crystal	space group	system	expt.	method	remark	result
AgHg2GaTe4	I-42m	-	-	HSE06	-	formation energy -0.34 eV per atom
CHBr3	P6_3	at 8 gigapascals	-	HSE06+D3	doubtful	hole mass (harmonic mean over directions) 0.756 m_e
LaAuPb	P6_3mc	-	-	PBEsol	-	bulk modulus 71 GPa
GaAlBP3	Imm2	-	-	MACE-MPA-0 (machine-learned potential)	-	elastic Debye temperature 468.4 K
Rh8FeCo	Cmmm	-	-	PBEsol	-	density of states within about 0.2 eV of the Fermi level 1.341 states/eV per atom; spin polarisation near the Fermi level -0.20 %; largest spin moment on one atom 2.559 μB
Ru7Sn3	C2/m	-	-	HSE06	-	density of states within about 0.2 eV of the Fermi level 0.428 states/eV per atom
stibnite Sb2S3	Pnma	-1.5% strain applied along the [001] axis	unstrained Sb2S3 (Pnma): band gap = 1.62 eV	r2SCAN+rVV10	-	calculated band gap 1.42 eV
Ga8Si3GeO4	C2	(100)-plane biaxial strain: -1.5%	-	r2SCAN	-	longest distance from Ga to its first shell of neighbours 2.069 Å; strain normal to the (100) plane 1.149 %
Ni6SiGe	P4/mmm	-2% uniaxial strain along [100]	-	HSE06	-	calculated band gap 0.00 eV
Sn6GeSi5	P3m1	+1.5% biaxial strain in the (11-20) plane	-	r2SCAN	-	lattice constant a 4.274 Å; lattice constant c 21.45 Å; density 4.590 g/cm³; mean distance to the nearest neighbour 2.556 Å; shortest distance from Si to its first shell of neighbours 2.392 Å; longest distance from Si to its first shell of neighbours 2.639 Å
MgCd3Zr4Bi4	Amm2	-	-	PET-OMat-S (machine-learned potential)	-	formation energy -0.23 eV per atom
Sr2GeO2Te2	C2/m	at 3 GPa	-	MGGAC	-	electron effective mass 1.46 electron masses
PtAg15	P-6m2	-	-	PET-OMAD-S (machine-learned potential)	-	bulk modulus 122 GPa
VIn2AlO6	R3	-	-	r2SCAN	-	lattice constant a 5.222 Å; lattice constant c 13.69 Å; density 6.220 g/cm³; mean distance to the nearest neighbour 1.971 Å
KCN	Cc	-	KCN (Fm-3m): refractive index = 1.41 (single crystal, at 589 nm, 298 K)	HSE06+BSE	-	binding energy of the lowest direct exciton 3.107 eV; energy of the lowest bright exciton 4.007 eV; reflectance at 589 nm 5.025 %; refractive index at 589 nm 1.578
CsZn4N2As	P4/mmm	-	-	WC	-	volume 17.1 Å³ per atom